DFT results

With HSE06, we obtain for tetragonal Ca3PIBr2 (space group P4/mmm) a mean electron effective mass of 0.37 electron masses.